1. Mg2SnSiN4 in I-4, -1.5% biaxial strain in the (001) plane: vdW-DF2 computed smallest valence-to-conduction band gap at the same k-point 2.170 eV
2. Br$_2$Cl$_4$Rb$_2$Te in I4/mmm, No. 139: HSE06 enthalpy of formation -1.26 eV atom⁻¹
3. NiCdRbCsF₆ in F4̄3m, ferromagnetic (001) planes stacked antiferromagnetically: HISS maximum spin magnetic moment on a single atom 1.821 Bohr magnetons
4. Ti-Co compound TiCo in Pnma, No. 62: r²SCAN lattice parameter a 5.223 angstrom, lattice constant b 4.090 angstrom, length of lattice vector c 4.863 angstrom, crystallographic density D$_x$ 6.829 g cm⁻³, average nearest-neighbor distance 2.372 angstrom
5. MnAgF₃ in Pm3̄m, in the AgZnF₃ lattice: HSE06 electronic DOS in a window of about ±0.2 eV centered on the Fermi energy 0.058 states/eV per atom, spin polarization near the Fermi level 71.39 %, maximum spin magnetic moment on a single atom 4.612 Bohr magnetons
6. SrAg2Se2 in C2/c: r²SCAN m$_h$* (harmonic average over directions) 0.593 m0
7. NbGa$_2$O$_4$ (niobium gallium oxide) in Imma, No. 74: HSE06 computed electronic band gap 0.00 eV
8. PbHg$_4$Se$_5$ (lead mercury selenide) in I-4m2, No. 119: PBEsol enthalpy of formation -0.20 eV atom⁻¹
9. Mn5Co in Amm2: r²SCAN (remark: doubtful: a missing or small moment may come from starting with too little spin, or none) enthalpy of formation 0.46 eV atom⁻¹
10. ScSb$_2$ (scandium antimonide) in P4/nmm, No. 129: PBEsol enthalpy of formation -0.57 eV atom⁻¹
11. hafnon (HfO$_4$Si), uniaxially strained by +1% along [001], zero transverse strain: r²SCAN computed electronic band gap 5.97 eV; vs expt.: unstrained HfO4Si (amorphous): band gap = 6.0 eV
12. B$_2$O$_6$PbSn in R-3, No. 148: MACE-MPA-0 (machine-learned potential) VRH shear modulus G 46.39 GPa, Young's modulus (Voigt–Reuss–Hill average) 121.9 GPa, elastic stiffness constant C$_{11}$ 221.8 GPa, elastic stiffness constant C$_{12}$ 79.16 GPa, elastic stiffness constant C$_{13}$ 79.83 GPa, elastic stiffness constant C$_{33}$ 115.6 GPa